| Formula | Space group | Case | Method | Remark | Result |
|---|---|---|---|---|---|
| monoclinic HfO2 | #14 | Sn_Hf-V_O associate, charge -1, spin 1/2, on the O site with 3 Hf at a mean 2.08 Å, about C1 symmetry, nucleus: O with 3 Hf at 2.09 to 2.14 Å and 1 Sn at 2.44 Å, 2.44 Å from the atom with the most spin | r2SCAN on HSE06 geometries | in a test radical the isotropic part was over 25% off the all-electron value | isotropic ¹⁷O hyperfine constant A_iso -62.8 MHz; anisotropic ¹⁷O hyperfine coupling constant b (A∥ = a + 2b) -6.53 MHz |
| glassy InGaZnO4 | - | In atom (bonded to 4 O; to 5 O without the defect; 2.70 Å from the defect) at interstitial H (charge -1; as a hydroxyl; nearest metals Zn at 2.6 Å, Ga at 2.7 Å, In at 2.7 Å, Zn at 2.8 Å and Ga at 2.8 Å) | DFT-r2SCAN | such values missed their lab check, which had only other elements; a learned potential made the glass; metals trap two of the electrons, and in HSE06 such forms are almost never as stable as charge +1 | indium-115 quadrupolar coupling C_Q -229 MHz; EFG tensor asymmetry 0.54 |
| outward diffusion of H at the Rh(110) surface | - | 1.6 H atoms/nm², from its most stable site up to 2.15 Å deep to that on the surface | RPBE on rescaled rev-vdW-DF2 geometries | - | overall barrier height excluding zero-point energy 0.04 eV |
| amorphous Si3N4 with 4.3 NH2 and 4.3 NH per nm² | - | diethyl sulfide adsorbed, 1.16 nm² cell | rev-vdW-DF2//r2SCAN+rVV10 | not checked against measurements; one patch of a glass that a learned potential made; the slab has a lower form | molecular adsorption energy, E(surface + molecule) − E(surface) − E(molecule) -0.59 eV |
| bare (110) face of W | - | one impact of a neutral 25 eV Ar atom, incident along the normal, on a line that passes 0.87 Å from W at the top and 0.84 Å from W 2.1 Å below the top, slab at 0 K | r2SCAN molecular dynamics | not checked against measurements; one trajectory, not a mean | Ar kinetic energy after reflection 15.26 eV; reflected Ar energy as a percentage of its incident energy 61.0 %; outgoing angle of the reflected argon atom with respect to the surface normal 41 °; angular deflection of the scattered argon from its initial direction 139 ° |
| gaseous HfMeCl⁺ | - | doublet, cation of: chloro(methyl)hafnium | ωB97X-D3(BJ) | - | Hf Hirshfeld charge 1.06 e; net Hirshfeld charge on the Me ligand -0.02 e; Cl Hirshfeld charge -0.04 e; Hirshfeld N_α − N_β for the Hf atom 0.96; Hirshfeld spin population ρ_s(CH₃) 0.03; Hirshfeld N_α − N_β for the Cl atom 0.01 |
| amorphous In-Ga-Zn-O (In:Ga:Zn = 1:2:1) | - | In atom (bonded to 6 O at 2.04 to 2.38 Å), defect-free, quenched sample 3 | DFT-r2SCAN | such values missed their lab check, which had only other elements; a learned potential made the glass | indium-115 quadrupolar coupling C_Q -335 MHz; EFG tensor asymmetry 0.11 |
| thermal ALD of Ru on Ru(0001) from Ru(acac)3, then chd | - | doses: 10 Pa for 2 s then 100 Pa for 10 s, with 5 s purges, acac: acetylacetonate, chd: 1,3-cyclohexadiene | a mean-field microkinetic model on r2SCAN+rVV10//rev-vdW-DF2 (worse than guessing on published processes) | this model missed its lab check; the model has no sink for the precursor's carbon, so any that stays limits growth; no growth of Ru, with solid C favoured; that may be false, as this functional puts deposition too far uphill | net GPC (Ru, 100 °C) 0.00 atoms/nm²; net GPC (Ru, 200 °C) 0.00 atoms/nm²; net GPC (Ru, 300 °C) 0.00 atoms/nm²; net GPC (Ru, 400 °C) 0.00 atoms/nm² |
| α-Al2O3 | R-3c | C migration by the vacancy mechanism, path: the lowest for long-range travel, on O's site, paired with a vacancy of O, charge 0 | DFT-HSE06 | a rival form or path lies close; not checked against measurements | lowest eigenvalue of the saddle-point elastic dipole tensor relative to the orientation-averaged ground state (positive for lattice expansion) -15.6 eV; second-largest eigenvalue of the migration dipole tensor P_sad − ⟨P_gs⟩, ground state averaged over its orientations, positive sign for dilation 8.8 eV; ΔP_max, largest principal elastic dipole of the transition state after subtracting the orientation-averaged ground-state dipole (positive for dilatation of the crystal) 27.7 eV |
| Ir(111) (clean surface) | - | B atom (bonded to 3 Cl, and to Ir of the surface) of intact adsorbed BCl3, coverage 0.98 per nm² | PBEsol ΔSCF on r2SCAN+rVV10 geometries | not checked against measurements; at best metastable, as a reacted form is lower | B 1s chemical shift from boron bonded to 3 Cl in the free BCl3 molecule, vacuum-referenced by adding the adsorbate-free surface's work function -3.28 eV |
| slab of Si(111) whose top-layer atoms are each capped with one Br | - | etch step (*Si)3SiBr + H2O(g) → (*Si)2SiBr(OH) + *SiH (H2O breaking the Si-Si back bond), 1.15 nm² cell | HSE06-D3(BJ)//r2SCAN+rVV10 with a CCSD(T) cluster correction | not checked against measurements | energy of adsorption before reaction (negative = favourable) -0.06 eV; reaction energy from separated reactants to product 0.83 eV |
| amorphous In-Ga-O with In:Ga = 3:1 | - | O atom (bonded to 4 In; 2.74 Å from the defect) at interstitial H (charge -1; as a hydroxyl; nearest metals In at 2.6 Å, In at 2.6 Å, In at 3.2 Å, Ga at 3.2 Å and In at 3.3 Å) | DFT-r2SCAN | not checked against measurements; a learned potential made the glass; it may ionize in a larger cell; metals trap two of the electrons, and in HSE06 such forms are almost never as stable as charge +1; without the cell's charged background, about 0.2 eV higher per unit of positive charge; with the core hole its sign may differ | O 1s binding energy shift in the initial-state approximation, relative to the O mean in the pristine film -0.26 eV; change in the atom's initial-state O 1s binding energy on introducing the defect -0.20 eV |